Computed values

ZrAuCu [P$\bar{6}$m2, #187] by MACE-MPA-0 (machine-learned potential) => shear modulus (Hill average) 45.30 GPa, Young's modulus (Hill average) 122.2 GPa, elastic constant C11 229.9 GPa, elastic constant C12 116.8 GPa, elastic constant C13 90.88 GPa, elastic constant C33 177.4 GPa
SrCuTiH$_{6}$ [F$\bar{4}$3m, #216], neutral vacancy on the Cu sublattice (VCu), periodic cell with 36 atoms by r2SCAN => density of states within about 0.4 eV of the Fermi level 0.516 states/eV per atom, spin polarisation near the Fermi level 81.15 %, net spin moment of the cell 2.919 μB, largest spin moment on one atom 0.598 μB
arsenic selenide [C2/m, #12], As-site W (WAs) (3-fold site), 1-in-12 replacement by HISS (remark: doubtful: the run may have ended in a false, metastable or unconverged electronic or spin state) => calculated widest gap near the Fermi level 0.700 eV, calculated gap between filled and empty levels 0.700 eV, net spin moment of the cell 1 μB, largest spin moment on one atom 0.778 μB; vs experiment: undoped As2Se3 (amorphous): optical gap = 1.76 eV (300 K, liquid quenched)
InGa3As3Bi [Cm] by r2SCAN => volume 26 Å³/atom
Tb$_{2}$Co$_{2}$I [P6$_{3}$/mmc, #194], neutral vacancy on the I sublattice (VI), relative to the pure elements, supercell of 30 atoms by PET-OMat-S (machine-learned potential) => formation energy 3.0 eV
BaLa$_{2}$Zn$_{3}$ [P4/mmm, #123], (101) slab, film thickness 14.3 Å by HSE06 => work function 2.7 eV
In4Ga3P2As5 [R3m], neutral As vacancy (site 1 of 5), 42-atom cell, from the pure elements by LDA (remark: doubtful: it includes the strain energy of another functional's geometry) => formation energy 2.4 eV
Ta$_{2}$Mo$_{2}$SSe$_{6}$I [Cm, #8], middle pair by HSE06+D3(BJ) (remark: doubtful: the average over energy may be far from the value at the Fermi level itself, and can even change the other way) => density of states within about 0.4 eV of the Fermi level 0.276 states/eV per atom